Calculated properties

When the reaction Hf(NMe2)4 → C8H23HfN4* + H* (by C-H scission; Hf(NMe2)4 = tetrakis(dimethylamido)hafnium) at a full inhibitor layer of acetic acid (bound by AcOH → C2H3O2* + ½ H2; 7.6 per nm²), less one molecule per cell, on Ru(0001) (clean surface) (1.57 nm² cell, gas at 10 Pa) is calculated with transition-state theory on rev-vdW-DF2//r²SCAN+rVV10 (remark: not checked against measurements; a product has no bond to the surface, and might desorb; an unconfirmed saddle; with estimated vibrations), the log10 of the reverse rate constant in s⁻¹ (250 °C) is 10.8.
When the reaction MoCl5 → MoCl4* + Cl* at a full inhibitor layer of iodoethane (bound by EtI + H* → C2H5* + HI; 4.5 per nm²), less one molecule per cell, on non-crystalline Al2O3 with 7.2 surface OH groups per square nanometer (1.11 nm² cell, gas at 10 Pa) is calculated with transition-state theory on r²SCAN+rVV10 (remark: not checked against measurements; a higher saddle may lie on the way; a product has no bond to the surface, and might desorb; a surface atom is drawn up, over an unknown barrier; an unconfirmed saddle; one patch of a glass that a learned potential made; other bonds change too; the slab has a lower form; with estimated vibrations), the log10 of the reverse rate constant in s⁻¹ (400 °C) is 1.0.
We ran transition-state theory on r²SCAN+rVV10 on the reaction [C5H7O2]* + Hf(OtBu)4 → OtBu* + [C5H7O2]Hf(OtBu)3* (Hf(OtBu)4 = tetrakis(tert-butoxo)hafnium) at a full inhibitor layer of acetylacetone (enol) (bound by Hacac + OH* → C5H7O2* + H2O; 3.3 per nm²) on non-crystalline HfO2 with 6.7 surface OH groups per square nanometer (1.19 nm² cell, gas at 10 Pa) (remark: not checked against measurements; a higher saddle may lie on the way; a product has no bond to the surface, and might desorb; an unconfirmed saddle; one patch of a glass that a learned potential made; with estimated vibrations) and found that its log10 of the reverse rate constant in s⁻¹ (250 °C) is -18.6.
We ran transition-state theory on r²SCAN+rVV10 on the reaction Ru(EtCp)(dmpd) → Ru(dmpd)* + EtCp* (Ru(EtCp)(dmpd) = (2,4-dimethylpentadienyl)(ethylcyclopentadienyl)ruthenium) on W(110) (clean surface) (1.13 nm² cell, gas at 10 Pa) (remark: this method missed its lab check on sticking probabilities; a higher saddle may lie on the way; crowded by its periodic images; the saddle may be that of another motion) and found that its log10 of the reverse rate constant in s⁻¹ (250 °C) is -3.1 and its log10 of the reaction probability per collision (250 °C) is 0.0.
When the reaction [C4H7O]* + Mo(cht)(CO)3 → [C4H7O]Mo(cht)(CO)2* + CO (Mo(cht)(CO)3 = tricarbonyl(cycloheptatriene)molybdenum) at a full inhibitor layer of butanal (bound by butanal → C4H7O* + ½ H2; 5.6 per nm²) on clean (100) surface of TiN (1.78 nm² cell, gas at 10 Pa) is calculated with transition-state theory on optB88-vdW//r²SCAN+rVV10 (remark: not checked against measurements; a spectator ligand has slipped on or left its metal; with estimated vibrations), the log10 of the reverse rate constant in s⁻¹ (250 °C) is 8.4 and the log10 of the reaction probability per collision (250 °C) is -29.4.
When the reaction MoO2(acac)2 → C10H13MoO6* + H* (by C-H scission; MoO2(acac)2 = bis(acetylacetonato)dioxomolybdenum) at a full inhibitor layer of butanethiol (bound by BuSH → C4H9S* + ½ H2; 5.9 per nm²), less one molecule per cell, on Mo(110) (clean surface) (1.54 nm² cell, gas at 10 Pa) is calculated with transition-state theory on rev-vdW-DF2//r²SCAN+rVV10 (remark: not checked against measurements; a product has no bond to the surface, and might desorb; an unconfirmed saddle; with estimated vibrations), the log10 of the reverse rate constant in s⁻¹ (250 °C) is 5.7.
We ran transition-state theory on optB88-vdW//r²SCAN+rVV10 on the reaction Hf(NEtMe)4 → Hf(NEtMe)3* + NEtMe* (Hf(NEtMe)4 = tetrakis(ethylmethylamido)hafnium) at a full inhibitor layer of ethanol (bound by EtOH → C2H5O* + ½ H2; 4.7 per nm²), less one molecule per cell, on Cu(111) (clean surface) (1.48 nm² cell, gas at 10 Pa) (remark: not checked against measurements; a product has no bond to the surface, and might desorb; from a constrained structure, not a true saddle; includes a rearrangement of the surface; the inhibitors move aside, over an unknown barrier; with estimated vibrations) and found that its log10 of the reverse rate constant in s⁻¹ (250 °C) is 3.1.